1. GaNb4S9 (No. 156): r²SCAN+rVV10 energy of formation -1.0 eV/atom
2. Zn2InGaO5 (P63/mmc): DFT-r2SCAN energy of formation -1.8 eV/atom
3. Y4NiO7 (No. 12): DFT-r2SCAN energy of formation -3.3 eV/atom
4. MoCrB2 (No. 109): DFT (LDA) energy of formation -0.5 eV/atom
5. Hf3Ti (P-6m2): DFT-r2SCAN energy of formation 0.0 eV/atom
6. Cr5B4 (No. 131): DFT-PBEsol energy of formation -0.5 eV/atom
7. Ta3WS8 (No. 8): r²SCAN+rVV10 energy of formation -1.1 eV/atom
8. CdZnP4 (No. 7): DFT-r2SCAN energy of formation -0.2 eV/atom
9. Cs2Ti3O6 (No. 2): DFT-r2SCAN energy of formation -2.8 eV/atom
10. Cs2PbZnO4 (Pc): DFT-r2SCAN energy of formation -1.4 eV/atom
11. AlAmN2 (No. 43): DFT-r2SCAN energy of formation -1.2 eV/atom
12. YFe2B2 (No. 139): DFT-r2SCAN energy of formation -0.3 eV/atom
13. NiAs-type magnesium selenide: DFT-r2SCAN energy of formation -1.4 eV/atom; vs experiment: MgSe (NaCl type (B1), Fm-3m): formation enthalpy = -272 kJ/mol, or -1.41 eV/atom (298 K)
14. AuInTe2 (I-42d): r²SCAN+rVV10 energy of formation -0.2 eV/atom
15. Mg6Ni16As7 (No. 225): DFT-r2SCAN energy of formation -0.3 eV/atom
16. LaAc3O3(O2)3 (No. 161): DFT-HSE06 energy of formation -2.4 eV/atom
17. Pd3Au7 (C2/m): DFT-r2SCAN energy of formation -0.1 eV/atom
18. LiNbO3-type LiUO3: DFT-r2SCAN energy of formation -3.2 eV/atom; vs experiment: formation enthalpy = -1522.3 kJ/mol (298.15 K, solution calorimetry)
19. ZrCo4B4 (P42/n), no spin: DFT-r2SCAN energy of formation -0.4 eV/atom
20. Sr3CdO4 (No. 217): DFT-r2SCAN energy of formation -2.5 eV/atom
21. Ti5Au4C4 (R-3m): DFT-r2SCAN energy of formation -0.7 eV/atom
22. V2O3(SO4)2 (No. 5), without spin polarization: r²SCAN+rVV10 energy of formation -1.8 eV/atom
23. rock-salt yttrium mononitride (No. 225): DFT-HSE06 energy of formation -1.8 eV/atom; vs experiment: formation enthalpy = -71.5 kcal/mol (fcc, 298 K)
24. TcPd6Au (C2/m): DFT-PBEsol energy of formation 0.0 eV/atom
25. Ti2Cd2B3 (No. 164): r²SCAN+rVV10 energy of formation -0.7 eV/atom
26. SrZr3Sb4 (No. 69): DFT-r2SCAN energy of formation -0.8 eV/atom
27. CaLaSiO3N (No. 62): DFT-HSE06 energy of formation -2.7 eV/atom
28. PdGaOsAsTe2 (P21/c): rev-vdW-DF2 energy of formation -0.3 eV/atom
29. Be5Sb2Te4 (No. 119): r²SCAN+rVV10 energy of formation -0.3 eV/atom
30. Au2Zr6N5 (No. 166): DFT-r2SCAN energy of formation -1.6 eV/atom
31. Ac2AlVO6 (No. 225): DFT-HSE06 energy of formation -3.3 eV/atom
32. LiMgGaP2 (No. 43): DFT-r2SCAN energy of formation -0.7 eV/atom